Relaxed structures from a DFT study of Fe on Al's site at the Al core of the 90° Shockley partial in AlAs (F-43m)

They can include metastable forms and reference structures, such as a clean host or a free molecule. Learned potentials proposed many of the starting structures, and made any amorphous part.

The defect in the dipole's cell (Al287As288Fe, charge +2, net moment 3 μB), relaxed in r2SCAN:
576
Lattice="19.6482 -19.728 0.0167 22.0094 19.728 -0.0284 0 0 16.0645" pbc="T T T"
As 20.454 -16.854 0.014
Al 22.75 -16.018 0.018
As 15.685 -13.563 0.013
As 22.641 -13.56 0.012
Al 18.01 -12.737 0.013
Al 24.926 -12.697 0.007
As 10.99 -10.279 0.023
As 17.98 -10.273 0.009
As 24.902 -10.25 0.004
Al 20.302 -9.452 0.007
As 20.34 -6.99 0.004
As 27.23 -6.991 0.002
Al 15.715 -6.161 0.001
Al 22.659 -6.161 0.002
Al 29.54 -6.208 0.022
Al 8.641 -6.117 0.015
As 36.286 -3.795 -0.007
As 15.834 -3.696 -0.002
As 22.788 -3.697 -0.003
As 29.607 -3.742 0.017
As 8.582 -3.635 0.013
Al 3.834 -2.87 0.011
Al 18.198 -2.881 -0.002
As 18.512 -0.43 0.005
Al 1.127 0.42 0.014
As 35.481 2.828 0.011
As 21.17 2.871 -0.007
Al 23.509 3.714 -0.008
Al 37.807 3.703 -0.012
As 30.649 6.11 0.039
As 16.716 6.163 0.001
As 23.627 6.172 -0.002
Al 19.026 6.982 -0.003
Al 25.961 6.989 0.005
Al 32.989 6.959 0.005
As 12.161 9.443 -0.011
As 19.058 9.437 0.005
As 26.005 9.456 0.001
Al 14.465 10.229 0.027
Al 21.362 10.274 -0.004
Al 28.335 10.282 0.013
As 21.33 12.736 -0.008
As 28.324 12.758 -0.005
Al 16.729 13.486 -0.003
Al 23.638 13.562 -0.011
As 23.531 16.024 -0.022
Al 18.895 16.828 -0.022
As 3.478 -0.42 0.07
Al 8.168 0.481 0.057
Al 13.84 0.591 0.093
Al 30.633 3.628 0.099
As 14.436 12.672 0.074
Al 31.925 -3.017 0.231
As 32.483 -0.609 0.745
Fe 11.344 0.672 1.605
As 34.786 -0.618 1.75
As 12.239 -3.605 1.905
As 28.845 -0.472 1.94
Al 24.35 0.429 1.931
As 10.95 3.009 1.946
As 16.991 -16.847 2.015
Al 19.303 -16.016 2.02
As 19.18 -13.56 2.018
As 26.077 -13.525 2.002
Al 14.481 -12.772 2.022
Al 21.488 -12.735 2.016
As 14.478 -10.289 2.017
As 21.454 -10.277 2.012
As 28.339 -10.259 2
Al 16.813 -9.457 2.018
Al 30.655 -9.51 2.01
Al 9.826 -9.423 2.034
Al 23.759 -9.446 2.013
As 30.646 -7.08 2.015
As 16.856 -6.984 2.019
As 23.79 -6.99 2.008
As 9.841 -6.927 2.024
Al 19.194 -6.167 2.012
Al 26.097 -6.179 2.006
Al 12.188 -6.098 1.971
As 5.057 -3.67 2.025
As 19.323 -3.703 2.013
As 26.194 -3.718 1.998
Al 35.156 -3.049 2.018
Al 14.655 -2.856 1.983
Al 21.664 -2.865 2
Al 28.502 -2.93 2.015
As 15.002 -0.402 2.018
As 21.991 -0.413 1.981
Al 4.685 0.432 2.036
Al 17.385 0.417 1.996
Al 39.34 0.43 1.971
As 4.257 2.872 2.005
As 17.71 2.862 1.999
As 24.678 2.876 1.988
Al 34.201 3.579 2.022
Al 20.036 3.699 1.998
Al 27.051 3.678 2
Al 6.512 3.76 1.97
Al 13.226 3.825 1.998
As 27.134 6.146 2.008
As 34.151 6.075 2.004
As 13.29 6.249 2.004
As 20.158 6.156 2.005
Al 8.714 7.036 1.962
Al 15.605 6.995 2.014
Al 22.474 6.995 2.005
Al 29.482 6.952 2.05
As 15.615 9.435 2.03
As 29.512 9.439 2.022
As 22.519 9.458 2.006
Al 17.912 10.254 2.014
Al 24.839 10.285 2.006
As 17.875 12.707 2.015
As 24.82 12.753 2
Al 20.166 13.547 2.001
Al 27.143 13.586 2.003
As 20.052 16.006 1.987
Al 22.341 16.847 1.983
As 22.018 19.303 1.986
Al 32.938 -6.302 2.124
Al 7.387 -2.819 2.051
As 7.118 -0.35 2.12
As 31.765 2.78 2.155
As 32.895 -3.867 2.268
Al 31.078 0.411 2.476
As 11.594 -0.391 3.784
As 38.133 -0.425 3.92
Al 27.692 0.416 3.894
Al 35.749 0.415 3.887
As 20.462 -16.854 4.024
Al 22.756 -16.018 4.028
As 15.683 -13.573 4.024
As 22.636 -13.566 4.024
Al 18.008 -12.744 4.023
Al 24.928 -12.735 4.02
As 10.992 -10.289 4.036
As 17.983 -10.282 4.02
As 24.888 -10.287 4.018
Al 20.303 -9.458 4.019
Al 27.187 -9.481 4.011
Al 13.318 -9.423 4.019
As 20.344 -6.997 4.015
As 27.185 -7.045 4.015
As 13.341 -6.931 4.003
Al 29.502 -6.333 4.023
Al 22.659 -6.163 4.013
Al 8.677 -6.063 4.039
Al 15.696 -6.133 4.021
As 29.492 -3.915 4.007
As 36.294 -3.771 4.048
As 15.787 -3.656 4.025
As 22.783 -3.704 4.005
As 8.691 -3.546 4.045
Al 3.814 -2.879 4.024
Al 18.171 -2.864 4.013
Al 25.1 -2.877 4.002
Al 11.133 -2.825 3.967
As 3.5 -0.421 4.007
As 18.473 -0.411 4.028
As 25.386 -0.421 3.97
Al 1.158 0.423 3.995
Al 20.851 0.421 3.997
As 28.205 2.838 4.03
As 14.296 2.889 3.984
As 21.177 2.87 3.999
As 35.46 2.855 4.009
As 7.604 3.021 4.022
Al 16.611 3.698 4.014
Al 23.516 3.706 3.996
Al 37.804 3.695 3.987
Al 9.878 3.855 3.979
As 16.712 6.151 4.021
As 23.635 6.169 4.006
As 9.855 6.278 3.979
Al 32.99 6.947 4.019
Al 12.161 7.041 4.014
Al 19.021 6.975 4.015
Al 25.968 6.992 4.012
As 19.055 9.43 4.017
As 12.153 9.47 4.018
As 26.016 9.464 4.012
Al 14.471 10.217 4.047
Al 21.358 10.269 4.014
Al 28.348 10.299 4.023
As 21.325 12.73 4.009
As 28.353 12.787 4.01
Al 16.73 13.501 4.032
Al 23.632 13.556 4.005
As 23.518 16.017 3.993
Al 18.892 16.849 3.985
Al 13.949 0.447 4.063
As 30.645 6.103 4.082
As 14.454 12.65 4.09
Al 7.97 0.629 4.217
Al 30.619 3.622 4.15
Al 31.703 -3.041 4.27
As 31.184 -0.623 4.805
Al 10.464 0.653 5.641
As 28.868 -0.617 5.776
As 34.816 -0.482 5.928
Al 39.322 0.419 5.936
As 16.971 -16.857 6.025
Al 19.29 -16.027 6.03
As 19.171 -13.569 6.033
As 26.068 -13.52 6.042
Al 14.517 -12.735 6.034
Al 21.481 -12.744 6.033
As 14.496 -10.264 6.022
As 21.446 -10.285 6.03
As 28.338 -10.254 6.024
Al 23.75 -9.455 6.024
Al 30.65 -9.488 6.046
Al 9.828 -9.43 6.045
Al 16.828 -9.447 6.026
As 16.868 -6.981 6.015
As 23.774 -7.002 6.024
As 9.841 -6.936 6.044
Al 19.203 -6.164 6.019
Al 26.082 -6.206 6.024
Al 12.187 -6.095 6.029
As 26.154 -3.756 6.02
As 5.017 -3.707 6.03
As 19.331 -3.703 6.009
As 12.241 -3.598 6.032
Al 28.465 -3.036 6.004
Al 7.335 -2.859 6.04
Al 21.669 -2.865 6.012
Al 35.134 -2.945 6.037
As 21.992 -0.414 5.997
Al 4.527 0.428 6.046
Al 24.324 0.44 5.989
As 4.232 2.879 6.027
As 17.73 2.863 6.016
As 24.661 2.886 6.011
As 10.968 3.001 5.977
Al 20.051 3.696 6.011
Al 27.02 3.7 6.014
Al 13.281 3.766 6.012
As 13.287 6.205 6.011
As 20.166 6.156 6.02
As 27.124 6.162 6.026
As 34.199 6.153 6.027
Al 8.708 7.038 6.001
Al 15.598 6.986 6.034
Al 22.481 6.989 6.016
As 22.518 9.451 6.02
As 29.507 9.45 6.037
Al 17.914 10.243 6.027
Al 24.836 10.272 6.02
As 17.885 12.692 6.028
As 24.806 12.736 6.013
Al 20.168 13.554 6.015
Al 27.125 13.558 6.015
As 20.053 16.017 5.997
Al 22.343 16.855 5.999
As 22.035 19.315 5.97
As 30.644 -7.054 6.053
Al 32.948 -6.293 6.11
Al 14.65 -2.807 6.056
As 6.843 -0.423 6.107
Al 17.335 0.422 6.052
Al 34.28 3.69 6.053
Al 6.492 3.765 6.059
Al 29.469 6.972 6.065
As 15.612 9.429 6.053
As 32.914 -3.854 6.197
As 14.933 -0.349 6.154
As 31.945 2.831 6.174
Al 32.599 0.454 6.488
As 10.185 -0.446 7.801
As 25.533 -0.412 7.943
Al 27.924 0.422 7.91
Al 35.977 0.395 7.888
As 20.444 -16.858 8.041
As 15.687 -13.566 8.044
As 22.636 -13.561 8.042
Al 18.012 -12.739 8.044
Al 24.919 -12.694 8.038
As 17.981 -10.274 8.038
As 24.899 -10.247 8.034
Al 20.303 -9.451 8.038
Al 13.326 -9.447 8.034
Al 27.204 -9.437 8.03
As 13.37 -6.971 8.011
As 20.34 -6.987 8.033
As 27.228 -6.986 8.035
Al 15.718 -6.159 8.026
Al 22.658 -6.157 8.032
As 36.289 -3.793 8.025
As 15.846 -3.697 8.014
As 22.785 -3.692 8.025
As 29.606 -3.74 8.049
Al 3.825 -2.873 8.049
Al 18.207 -2.873 8.022
Al 25.108 -2.859 8.02
Al 10.848 -2.842 7.958
As 18.556 -0.427 7.998
As 38.288 -0.434 7.979
Al 1.135 0.417 8.038
Al 20.88 0.424 7.998
As 35.483 2.828 8.043
As 7.628 2.89 8.037
As 21.185 2.874 8.021
As 28.233 2.86 8.002
As 14.409 3.023 8.026
Al 23.516 3.714 8.021
Al 37.811 3.701 8.02
Al 9.866 3.81 8.004
Al 16.694 3.77 8.03
As 9.851 6.241 7.998
As 16.756 6.208 8.039
As 23.63 6.171 8.029
Al 12.16 7.009 8.022
Al 19.054 7.009 8.032
Al 25.961 6.983 8.036
Al 32.989 6.957 8.038
As 12.157 9.441 8.025
As 25.998 9.447 8.033
As 19.071 9.459 8.038
Al 21.372 10.285 8.029
Al 28.326 10.264 8.046
As 21.331 12.745 8.025
As 28.301 12.732 8.031
Al 16.729 13.487 8.03
Al 23.639 13.565 8.023
As 23.525 16.026 8.011
Al 18.898 16.83 8.011
Al 22.736 -16.02 8.05
As 10.991 -10.282 8.058
Al 8.612 -6.156 8.055
Al 29.54 -6.206 8.054
As 8.525 -3.694 8.061
As 3.491 -0.418 8.089
Al 7.918 0.428 8.13
Al 30.631 3.627 8.131
As 30.648 6.109 8.072
Al 14.462 10.229 8.062
As 14.436 12.673 8.107
Al 31.926 -3.016 8.263
Al 13.972 0.627 8.267
As 32.484 -0.609 8.779
Al 11.667 0.634 9.41
As 34.788 -0.617 9.782
As 12.269 -3.602 9.899
As 16.992 -16.848 10.049
As 26.063 -13.516 10.031
As 14.48 -10.292 10.046
As 21.453 -10.277 10.044
As 28.334 -10.254 10.032
Al 16.815 -9.457 10.048
Al 30.651 -9.507 10.043
Al 23.757 -9.443 10.044
As 30.645 -7.077 10.048
As 16.858 -6.985 10.046
As 23.787 -6.986 10.039
Al 19.195 -6.164 10.043
Al 26.094 -6.174 10.039
Al 12.196 -6.091 9.989
As 19.326 -3.698 10.041
As 26.19 -3.713 10.03
Al 21.666 -2.86 10.031
Al 28.499 -2.928 10.047
Al 14.706 -2.829 10.008
As 28.839 -0.469 9.971
As 21.998 -0.408 10.01
Al 17.543 0.413 10.044
Al 24.354 0.431 9.963
Al 39.353 0.43 10.005
As 4.224 2.867 10.039
As 10.973 2.949 9.973
As 17.766 2.871 10.034
As 24.681 2.878 10.022
Al 20.069 3.709 10.036
Al 27.052 3.679 10.034
Al 6.473 3.769 10.014
Al 13.237 3.819 10.004
As 27.135 6.147 10.041
As 34.151 6.074 10.037
As 13.299 6.248 10.039
As 20.177 6.166 10.039
Al 8.702 7.042 9.998
Al 15.61 7.002 10.045
Al 22.487 7.001 10.039
As 22.523 9.462 10.039
Al 17.915 10.26 10.047
Al 24.841 10.285 10.041
As 17.877 12.713 10.049
As 24.815 12.75 10.035
Al 20.168 13.551 10.036
Al 27.135 13.579 10.04
As 20.054 16.01 10.021
Al 22.342 16.85 10.02
As 22.039 19.309 10.024
Al 19.304 -16.018 10.055
As 19.181 -13.561 10.051
Al 14.482 -12.774 10.053
Al 21.489 -12.736 10.051
Al 9.829 -9.421 10.069
As 9.847 -6.926 10.058
As 5.038 -3.682 10.063
Al 35.157 -3.048 10.051
Al 7.359 -2.816 10.099
As 15.271 -0.43 10.06
Al 4.645 0.425 10.103
Al 34.202 3.578 10.054
Al 29.483 6.952 10.084
As 15.617 9.442 10.064
As 29.514 9.438 10.055
Al 32.938 -6.301 10.157
As 7.016 -0.364 10.238
As 31.764 2.78 10.187
As 32.896 -3.866 10.301
Al 31.074 0.412 10.507
As 11.822 -0.416 11.674
Al 27.689 0.417 11.929
Al 35.753 0.415 11.919
Al 27.184 -9.477 12.043
Al 13.32 -9.424 12.047
As 20.342 -6.994 12.048
As 27.183 -7.041 12.047
As 13.347 -6.934 12.023
Al 22.657 -6.161 12.047
As 29.49 -3.913 12.038
As 22.779 -3.7 12.04
Al 18.188 -2.861 12.048
Al 25.098 -2.874 12.036
Al 11.198 -2.787 11.956
As 25.381 -0.418 12.008
As 38.137 -0.424 11.951
Al 14.097 0.4 12.019
As 14.323 2.869 11.988
As 21.193 2.874 12.045
As 35.461 2.856 12.042
As 7.564 3.013 12.034
Al 16.621 3.697 12.026
Al 23.527 3.711 12.036
Al 37.806 3.696 12.022
Al 9.845 3.828 11.974
As 16.723 6.152 12.048
As 23.642 6.174 12.043
As 9.854 6.261 11.993
Al 12.154 7.04 12.034
Al 19.028 6.978 12.043
Al 25.974 6.997 12.047
As 19.058 9.433 12.049
As 12.152 9.47 12.049
As 26.022 9.47 12.046
Al 21.361 10.271 12.047
As 21.326 12.732 12.043
As 28.366 12.799 12.041
Al 23.632 13.558 12.04
As 23.518 16.019 12.03
Al 18.893 16.85 12.02
As 20.457 -16.855 12.065
Al 22.752 -16.022 12.072
As 15.684 -13.572 12.058
As 22.635 -13.568 12.061
Al 18.01 -12.743 12.057
Al 24.926 -12.731 12.055
As 10.993 -10.288 12.07
As 17.982 -10.28 12.053
As 24.885 -10.283 12.051
Al 20.303 -9.456 12.052
Al 29.5 -6.331 12.055
Al 15.703 -6.14 12.053
Al 8.689 -6.032 12.065
As 36.294 -3.77 12.081
As 15.808 -3.668 12.054
As 8.725 -3.51 12.068
Al 3.813 -2.875 12.065
As 3.504 -0.417 12.095
As 18.554 -0.415 12.101
Al 1.164 0.423 12.053
Al 20.902 0.422 12.055
As 28.205 2.839 12.065
As 30.645 6.104 12.116
Al 32.991 6.948 12.052
Al 14.469 10.218 12.078
Al 28.354 10.309 12.055
As 14.454 12.651 12.124
Al 16.73 13.502 12.065
Al 30.618 3.622 12.183
Al 31.702 -3.04 12.302
Al 8.06 0.619 12.297
As 31.182 -0.622 12.836
Al 10.416 0.66 13.313
As 28.868 -0.617 13.809
Al 12.197 -6.102 14.048
As 12.264 -3.613 14.036
Al 28.464 -3.037 14.036
As 34.815 -0.481 13.957
Al 24.332 0.441 14.038
Al 39.317 0.42 13.973
As 17.715 2.862 14.047
As 10.962 2.978 13.953
Al 20.044 3.696 14.047
Al 13.24 3.765 13.97
As 13.289 6.203 14.027
Al 8.713 7.036 14.012
As 24.815 12.742 14.046
Al 20.167 13.552 14.048
Al 27.136 13.572 14.044
As 20.052 16.015 14.031
Al 22.341 16.854 14.035
As 22.026 19.313 14.014
As 16.971 -16.855 14.061
Al 19.29 -16.026 14.069
As 19.171 -13.567 14.069
As 26.071 -13.514 14.076
Al 14.517 -12.732 14.066
Al 21.482 -12.743 14.068
As 14.494 -10.26 14.055
As 21.446 -10.285 14.063
As 28.339 -10.254 14.051
Al 23.75 -9.456 14.058
Al 30.65 -9.487 14.075
Al 9.829 -9.422 14.076
Al 16.827 -9.447 14.06
As 30.644 -7.052 14.084
As 16.867 -6.981 14.054
As 23.774 -7.003 14.057
As 9.847 -6.925 14.069
Al 32.948 -6.292 14.142
Al 19.202 -6.165 14.057
Al 26.082 -6.207 14.058
As 26.153 -3.756 14.053
As 5.041 -3.694 14.06
As 19.331 -3.704 14.052
Al 21.671 -2.867 14.052
Al 35.133 -2.945 14.07
Al 7.358 -2.819 14.064
Al 14.662 -2.839 14.077
As 22.004 -0.416 14.065
Al 4.576 0.424 14.134
Al 17.364 0.421 14.092
As 4.242 2.875 14.069
As 24.664 2.887 14.052
Al 27.022 3.702 14.051
Al 34.28 3.691 14.085
Al 6.499 3.772 14.064
As 20.162 6.155 14.053
As 27.126 6.165 14.061
As 34.2 6.154 14.059
Al 15.595 6.983 14.053
Al 22.479 6.99 14.05
Al 29.471 6.976 14.099
As 15.613 9.425 14.083
As 22.52 9.452 14.053
As 29.51 9.457 14.07
Al 17.914 10.24 14.058
Al 24.84 10.277 14.053
As 17.884 12.69 14.061
As 32.913 -3.854 14.229
As 6.895 -0.398 14.214
As 14.955 -0.379 14.169
As 31.945 2.832 14.206
Al 32.598 0.454 14.519
As 10.66 -0.345 15.652
Al 27.931 0.421 15.946
Al 35.971 0.395 15.92
As 13.364 -6.964 16.049
Al 10.929 -2.815 15.977
As 25.543 -0.415 15.984
As 38.279 -0.436 16.01
As 7.662 2.905 16.048
As 28.236 2.859 16.036
As 14.284 2.982 16.038
Al 9.889 3.828 15.97
As 9.862 6.254 16.016
Al 12.168 7.012 16.038
Al 13.325 -9.443 16.069
Al 27.207 -9.442 16.06
Al 25.111 -2.862 16.055
Al 20.854 0.422 16.052
Al 16.626 3.715 16.052
